Hf2BiAs [R3m, rhombohedral] | r2SCAN | average partial charge on hafnium by Bader partitioning 1.54 e | average partial charge on bismuth by Bader partitioning -1.21 e | average partial charge on arsenic by Bader partitioning -1.86 e
Li3YI6 [C2, monoclinic] | r²SCAN+rVV10 | principal component of the electric field gradient at the yttrium site -0.74 ×10²¹ V/m² | EFG asymmetry parameter η at the Y site 0.42
Sc10Sn4N3 [I4/mmm, tetragonal] | r2SCAN | mean Bader basin volume V_Bader of Sc 11.8 Å3 | mean Bader basin volume V_Bader of Sn 39.5 Å3 | mean Bader basin volume V_Bader of N 14.5 Å3
ZnInP [R-3m, rhombohedral] | r2SCAN | Re(ε) at 633 nm 8.2 | imaginary part of the relative permittivity at 633 nm 32
Heusler Ru2TaGa [Fm-3m, cubic] | r2SCAN | mean atomic volume 14.5 Å³/atom
YTiNi2 [P4/mmm, tetragonal] | r2SCAN | unscreened intraband plasma energy 4.46 eV | minimum principal-axis bare plasma energy ħω_p,min 2.93 eV | lowest plasmon energy ħω_pl 14.14 eV | plasmonic figure of merit −ε′/ε″ at 633 nm 0.01 | fraction of incident sunlight absorbed by an opaque specimen 43 % | T_lum (film thickness 10 nm) 29 %
Sr3Ag2Zn2P4 [P-3m1, trigonal] | r2SCAN | E_f -0.84 eV per atom
Y3Rh9Zn3Si2 [P-62m] | r2SCAN | electronic density of states at the Fermi level N(EF) 0.35 per eV per atom
Y5S4 [R-3m] | r2SCAN | number of electrons in occupied 4d states per Y atom 2.1 | number of electrons in occupied 3p states per S atom 4.6 | occupied S 3p band centre relative to EF -5.51 eV
Ni3Cu3Zn2 [Pmmm] | r2SCAN | ħω_p 5.21 eV | rms Fermi velocity ⟨v_F²⟩^(1/2) 5.55 ×10⁵ m/s | ρ0 × λ 10.6 ×10⁻¹⁶ Ω m² | lowest free-carrier plasma energy 4.60 eV | ωp,max 5.60 eV | product of resistivity and electron mean free path along the most favourable axis 9.61 ×10⁻¹⁶ Ω m²
Mn3Nb(PO4)4 [P1, triclinic] | HSE06 | theoretical band gap 1.74 eV
Nb5Au2 [I4/mmm, tetragonal] | r2SCAN | Fermi-level density of states g(EF) in the presence of SOC 0.93 per eV per atom